Simulation summary

| compound | symmetry | case | functional | result |
|---|---|---|---|---|
| Ru2Al3 intermetallic | I4/mmm | Os2Al3-type structure, in shear on (001) along [010], other stresses relaxed | r2SCAN | smallest ruthenium–aluminum separation at maximum stress between atoms that were neighbours at zero strain 2.45 Å; d_max(Ru–Al) at peak stress over pairs that are neighbors at zero strain 3.10 Å; shortest Ru–Ru bond length at peak stress among bonds present in the unstrained crystal 3.39 Å; longest Ru–Ru bond length at peak stress (bonds as defined in the unstrained crystal) 3.39 Å; shortest Al–Al bond length at peak stress among bonds present in the unstrained crystal 2.6 Å; longest Al–Al bond length at peak stress (bonds as defined in the unstrained crystal) 3.20 Å |
| Ru substituting for Sc at the Σ11 (113)[1-10] symmetric tilt grain boundary in L12 Al3Sc | - | 1.81 solute atoms per nm² | r2SCAN | minimum Ru-Al distance 2.51 Å; minimum Ru-Sc distance 2.95 Å; QTAIM (Bader) atomic charge of the Ru solute -2.99 e; grain boundary expansion relative to the clean boundary, measured along the boundary normal -0.17 Å |